Calculated properties

BEEF-vdW gives strontium cadmium zinc silicide (SrCdZn2Si2) (P-3m1, No. 164) a mean density of states in a window of roughly ±0.2 eV centred on EF of 0.213 states/eV per atom.

DFT-PBEsol gives LaIr intermetallic (P63/mmc, No. 194) a lowest ω_opt(Γ) (< 0 if imaginary) of 67.77 cm^-1.

MS-B86bl predicts that titanium ruthenium silicide (Ti2RuSi2) (P4/mbm, No. 127) has a mean density of states in a window of roughly ±0.2 eV centred on EF of 0.564 states/eV per atom.

hybrid DFT (HSE06) predicts that Ni5PdCu2 intermetallic (I4/mmm, No. 139) has a calculated band gap of 0.00 eV.